subsurface O_i in Al(111), 2.0 O atoms/nm², most stable site up to 2.15 Å deep
functional: BEEF-vdW on rescaled rev-vdW-DF2 geometries
remark: the same calculation in rev-vdW-DF2 missed its lab check on pure metals
O absorption energy relative to H2O(g) − H2(g) (negative if exothermic): -1.12 eV
ΔE vs. O(ads): 0.84 eV

atomic sulfur incorporated interstitially just below the Al-terminated (100) facet of RuAl, 1.4 S atoms/nm², most stable site up to 2.15 Å deep
functional: RPBE on rescaled rev-vdW-DF2 geometries
remark: the same calculation in rev-vdW-DF2 missed its lab check on pure metals; a host atom moved far off its site; metastable, as a structure with a displaced host atom lies over 1 eV lower
S absorption energy relative to H2S(g) − H2(g) (negative if exothermic): 2.77 eV
ΔE vs. S(ads): 4.20 eV

subsurface O_i below the stepped Ru(10-15) surface, 1.0 O atoms/nm², most stable site 2.15 to 4.3 Å deep
functional: rev-vdW-DF2
remark: this method missed its lab check on pure metals
O absorption energy relative to H2O(g) − H2(g) (negative if exothermic): 3.18 eV
ΔE vs. O(ads): 4.03 eV

subsurface H_i beneath Ni/Si-terminated NiSi(010), axes b < a < c, 1.7 H atoms/nm², most stable site 2.15 to 4.3 Å deep
functional: BEEF-vdW on rescaled rev-vdW-DF2 geometries
remark: the same calculation in rev-vdW-DF2 missed its lab check on pure metals
E_abs = E(host + H) − E(host) − ½ E(H2, gas): 1.12 eV
ΔE vs. H(ads): 1.48 eV

subsurface C_i in Rh(110), 1.6 C atoms/nm², most stable site 2.15 to 4.3 Å deep
functional: r2SCAN+rVV10 on rescaled rev-vdW-DF2 geometries
remark: the same calculation in rev-vdW-DF2 missed its lab check on pure metals
energy change on absorbing C from CH4(g) and releasing 2 H2(g) (negative if energetically favourable): 2.32 eV
ΔE vs. C(ads): 1.10 eV

subsurface interstitial P under the Al-terminated γ-TiAl(110) surface, indices of the four-atom cell, 1.5 P atoms/nm², most stable site up to 2.15 Å deep
functional: rev-vdW-DF2
remark: this method missed its lab check on pure metals
absorption energy of P relative to PH3(g) − 3/2 H2(g) (negative = exothermic): 0.12 eV
ΔE vs. P(ads): 1.63 eV

subsurface C_i beneath Co/Si-terminated CoSi2(110), 1.2 C atoms/nm², most stable site 2.15 to 4.3 Å deep
functional: rev-vdW-DF2
remark: this method missed its lab check on pure metals; metastable, as a structure with a displaced host atom lies lower
energy change on absorbing C from CH4(g) and releasing 2 H2(g) (negative if energetically favourable): 3.72 eV
ΔE vs. C(ads): 1.35 eV

subsurface interstitial O under the ferromagnetic Co(0001) surface, 2.1 O atoms/nm², most stable site 2.15 to 4.3 Å deep
functional: RPBE on rescaled rev-vdW-DF2 geometries
remark: the same calculation in rev-vdW-DF2 missed its lab check on pure metals
O absorption energy relative to H2O(g) − H2(g) (negative if exothermic): 2.65 eV
ΔE vs. O(ads): 2.65 eV

Si-terminated tetragonal WSi2(112) with subsurface interstitial F, 1.2 F atoms/nm², most stable site 2.15 to 4.3 Å deep
functional: r2SCAN+rVV10 on rescaled rev-vdW-DF2 geometries
remark: the same calculation in rev-vdW-DF2 missed its lab check on pure metals; metastable, as a structure with a displaced host atom lies lower
fluorine incorporation energy for μ_F = E(HF) − ½ E(H2) (gas-phase references, negative if exothermic): 4.67 eV
ΔE vs. F(ads): 6.68 eV

subsurface interstitial H under the Ru/Si-terminated CsCl-type RuSi(110) surface, 1.4 H atoms/nm², most stable site up to 2.15 Å deep
functional: RPBE on rescaled rev-vdW-DF2 geometries
remark: the same calculation in rev-vdW-DF2 missed its lab check on pure metals
E_abs = E(host + H) − E(host) − ½ E(H2, gas): 1.01 eV
ΔE vs. H(ads): 1.11 eV

subsurface interstitial C under the Al/Rh-terminated RhAl(110) surface, 1.3 C atoms/nm², most stable site up to 2.15 Å deep
functional: rev-vdW-DF2
remark: this method missed its lab check on pure metals
energy change on absorbing C from CH4(g) and releasing 2 H2(g) (negative if energetically favourable): 3.75 eV
ΔE vs. C(ads): 0.74 eV

subsurface P_i in Ir(111), 1.7 P atoms/nm², most stable site 2.15 to 4.3 Å deep
functional: r2SCAN+rVV10 on rescaled rev-vdW-DF2 geometries
remark: the same calculation in rev-vdW-DF2 missed its lab check on pure metals; a host atom moved far off its site
absorption energy of P relative to PH3(g) − 3/2 H2(g) (negative = exothermic): 2.68 eV
ΔE vs. P(ads): 5.09 eV

atomic hydrogen incorporated interstitially just below the Si-terminated (011) facet of PtSi, axes b < a < c, 1.3 H atoms/nm², most stable site 2.37 to 4.73 Å deep
functional: RPBE on rescaled rev-vdW-DF2 geometries
remark: the same calculation in rev-vdW-DF2 missed its lab check on pure metals
E_abs = E(host + H) − E(host) − ½ E(H2, gas): 1.46 eV

subsurface interstitial F under the Si-terminated C54-TiSi2(111) surface, axes a < b < c, 1.5 F atoms/nm², most stable site 2.15 to 4.3 Å deep
functional: RPBE on rescaled rev-vdW-DF2 geometries
remark: the same calculation in rev-vdW-DF2 missed its lab check on pure metals; the clean surface is partly reconstructed; a host atom moved far off its site
fluorine incorporation energy for μ_F = E(HF) − ½ E(H2) (gas-phase references, negative if exothermic): 2.27 eV
ΔE vs. F(ads): 3.29 eV

subsurface N_i beneath Al/Sc-terminated Al3Sc(111), 1.1 N atoms/nm², most stable site 2.15 to 4.3 Å deep
functional: r2SCAN+rVV10 on rescaled rev-vdW-DF2 geometries
remark: the same calculation in rev-vdW-DF2 missed its lab check on pure metals
absorption energy of N relative to NH3(g) − 3/2 H2(g) (negative = exothermic): -0.11 eV
ΔE vs. N(ads): 0.26 eV